First-principles data

crystal & space group & functional & E_form [eV per atom] \\
\hline
Cs2KAu3Bi2 & R-3m & r²SCAN+rVV10 & -0.43 \\
cubic AuIrCa2 & Fm-3m, #225 & r2SCAN & -0.50 \\
rhombohedral V2MnO7 & R-3m, #166 & r²SCAN+U & -2.12 \\
monoclinic lanthanum oxyhydroxide & P21, #4 & r²SCAN+rVV10 & -2.82 \\
CsTl4F5 & P-1 & r²SCAN+rVV10 & -2.07 \\
Li2NiFeO4 & P21 & r2SCAN & -1.67 \\
orthorhombic ThPO4F & Pnma, #62 & r2SCAN & -3.44 \\
trigonal Ta2CuTlS4 & P3m1, #156 & r²SCAN+rVV10 & -0.98 \\